Calculated properties

| Compound | Case | Functional | Remark | Result |
|---|---|---|---|---|
| tetragonal (P42/nmc) Hf0.75Zr0.25O2 with Gd on 6.25% of the cation sites and compensating vacancies on 1.56% of the O sites | stress-free, one quasi-random Hf23Zr7Gd2O63 cell | HSE06 on r²SCAN+rVV10 geometries | not checked against measurements; 4f levels left out | calculated E_g (counting any defect levels) 5.8 eV |
| strontium and titanium co-doped AlN, hexagonal BN-like polymorph with planarity enforced, 8.33% and 8.33% of cation sites respectively | relaxed lattice parameters and positions (zero stress), one Al₄₀Sr₄Ti₄N₄₈ SQS, no configurational averaging | DFT-PBEsol | the same calculation in HSE06 missed its lab check | calculated E_g (counting any defect levels) 1.2 eV |
| ZrO₂:Tm (6.25 cat%) in the monoclinic P21/c phase with compensating V_O on 1.56% of sites | relaxed lattice parameters and positions (zero stress), one Zr₃₀Tm₂O₆₃ SQS, no configurational averaging | HSE06 on r²SCAN+rVV10 geometries | not checked against measurements; 4f levels left out | calculated E_g (counting any defect levels) 5.0 eV |
| polar orthorhombic (Pca21) HfO2 with uncompensated vacancies on 3.12% of the O sites | clamped to the polar phase's (111) plane at 0% biaxial strain, in its own lowest orientation, Hf32O62 cell | r²SCAN+rVV10 | not checked against measurements | calculated E_g (counting any defect levels) 1.6 eV |
| ZrO₂ in the polar orthorhombic Pca2_1 phase | (011) film, +3% biaxial strain, lowest-barrier unconstrained switching path found, 32 f.u. | HSE06 on r²SCAN+rVV10 geometries | - | calculated E_g (at the transition state) 5.4 eV |
| Al/Mo co-substituted rutile TiO₂ (2 Al and 1 Mo per 8 f.u., each replacing one Ti) | energetically preferred among the configurations studied, mechanically free, space group No. 44 (Imm2) | DFT (LDA) | not checked against measurements; functionals give different space groups | calculated E_g 1.4 eV |
| Pbcn-Hf₀.₅Zr₀.₅O₂ containing 6.25 at.% Al (cation basis) and 3.12 at.% Cl (anion basis) | relaxed lattice parameters and positions (zero stress), one Hf₁₅Zr₁₅Al₂O₆₂Cl₂ SQS, no configurational averaging | HSE06 on r²SCAN+rVV10 geometries | not checked against measurements | calculated E_g (counting any defect levels) 6.0 eV |
| polar orthorhombic (Pca21) ZrO2 with Ca on 6.25% of the cation sites and Ta on 12.5% of the cation sites | stress-free, one quasi-random Zr26Ta4Ca2O64 cell, uniform polarization reversal with the polar and spacer layers swapping roles | HSE06 on r²SCAN+rVV10 geometries | the band's highest image may be no saddle; another path to the same state is lower | calculated E_g (at the transition state) 5.4 eV |
| Y-doped antipolar orthorhombic Pbca Hf₀.₂₅Zr₀.₇₅O₂ with 12.5% Y on the cation sites and 3.12% charge-compensating O vacancies on the O sites | relaxed lattice parameters and positions (zero stress), one Zr₂₁Hf₇Y₄O₆₂ SQS, no configurational averaging | HSE06 on r²SCAN+rVV10 geometries | not checked against measurements | calculated E_g (counting any defect levels) 5.3 eV |
| wurtzite AlN co-doped with Ca (16.7% of cation sites) and Zr (16.7% of cation sites) | (0001) layer under equibiaxial strain of -2%, one Al₃₂Ca₈Zr₈N₄₈ special quasi-random cell, domain-wall-free polarity inversion through the h-BN-like layered structure | HSE06 on r²SCAN+rVV10 geometries | - | calculated E_g (at the transition state) 2.4 eV |
| a bilayer of α-In2Se3-type Al2Se3 (fourfold side down) in AbBcA CaAbC stacking | sites lettered from the bottom, anions in capitals | HSE06 on r²SCAN+rVV10 geometries | not checked against measurements | calculated E_g 0.4 eV |
| rs-AlN with 8.33 cation% Mg and 4.17 cation% V | relaxed lattice parameters and positions (zero stress), one Al₄₂Mg₄V₂N₄₈ SQS, no configurational averaging | DFT-PBEsol | the same calculation in HSE06 missed its lab check | calculated E_g (counting any defect levels) 0.5 eV |
| wurtzite GaN co-doped with Li (4.17% of cation sites) and P (4.17% of cation sites) | relaxed lattice parameters and positions (zero stress), one Ga₄₄Li₂P₂N₄₈ SQS, no configurational averaging | HSE06 on r²SCAN+rVV10 geometries | this method missed its lab check | calculated E_g (counting any defect levels) 3.0 eV |
| HfO₂ + 9.38 at.% Sc + 9.38 at.% V (cation basis), orthorhombic Pbca, antipolar | relaxed lattice parameters and positions (zero stress), one Hf₂₆Sc₃V₃O₆₄ SQS, no configurational averaging | HSE06 on r²SCAN+rVV10 geometries | not checked against measurements | calculated E_g (counting any defect levels) 3.1 eV |
| tetragonal (P42/nmc) ZrO2 with Al on 12.5% of the cation sites and compensating vacancies on 3.12% of the O sites | clamped to the polar phase's (111) plane at -2% biaxial strain, in its own lowest orientation, one quasi-random Zr28Al4O62 cell | DFT-PBEsol | not checked against measurements; the tetragonal cell is distorted, and is tetragonal only on average | calculated E_g (counting any defect levels) 3.8 eV |